Computed values

Hf2Ti2Cu2C3 in P-3m1 by a learned potential, on a structure that the potential relaxed and DFT didn't -> volume by a learned potential, on a structure that it relaxed and DFT didn't 12.93 Å³ per atom, formation energy by a learned potential, on a structure that it relaxed and DFT didn't -0.635 eV per atom, energy above rivals by a learned potential, on a structure that it relaxed and DFT didn't 109 meV per atom
tetragonal TaS (tantalum monosulfide) in No. 129, (111) surface by r²SCAN+rVV10 -> work function 4.11 eV
BaCa3Os6Si6 in P4mm by r²SCAN -> shear modulus 40 GPa, Young's modulus 91 GPa
triclinic SbAs7O20(011) surface in No. 1 by r²SCAN+rVV10 (remark: may be polar) -> surface energy 1.20 J/m2
SmNiO3 in R-3 by HSE06 -> density 7.94 g/cm³, energy above competing phases 36 meV/atom
monoclinic Ge2NbOF7 in No. 7 by r²SCAN+rVV10 -> computed band gap 3.77 eV
clinopyroxene-type lithium metavanadate by GGA-PBEsol -> net moment 0.00 μB/atom
rhombohedral Sc3Ni7B2(01-18) surface in No. 166, NSP calculation by r²SCAN -> work function 4.09 eV
Ti4Au2SiN2 in P63/mmc by r²SCAN -> volume 13.4 Å³/atom
tetragonal AlSnTaO6 in No. 102 by r²SCAN -> shear modulus 122 GPa, Young's modulus 311 GPa
tetragonal SmFe2Si2 in No. 139 by GGA-PBEsol -> shear modulus 87 GPa, Young's modulus 218 GPa
cubic Ca2AuSb(110) surface in No. 225 by r²SCAN -> surface energy 0.61 J/m2